First-principles data

When monoclinic P2H [C2/m] is calculated with r²SCAN+rVV10, the atomic volume is 17 Å³ per atom.